Computed values

Q: What does DFT (r2SCAN) give for CaAg [P4/mmm, tetragonal] (remark: doubtful: it includes the strain energy of another functional's geometry)?
A: The mixing enthalpy (reference states: Ca and Ag, both in space group Fm-3m) is -285.5 meV/atom.

Task: estimate the DFT-PBEsol result for TiZr₂N₃ [I4/mmm, tetragonal] (on the lattice of HfZr2N3).
Answer: avg. NN distance r_NN 2.207 Å and average Ti-site bond length (6 nearest neighbors) 2.256 Å